rhombohedral La2WTe6 [R-3], 1.5 GPa
functional: PBEsol
volume: 30 Å³/atom

half-Heusler NbRuSb [F-43m]
functional: PBE
bulk modulus B0: 169 GPa

cubic ordered Sn0.5Ge0.5 [F-43m]
functional: GFN1-xTB (tight binding)
bulk modulus B0: 65 GPa

orthorhombic Y2ZrO5 [Cmcm]
functional: MACE-MPA-0 (machine-learned potential)
lowest optical phonon frequency at Γ (imaginary shown as negative): 87.76 1/cm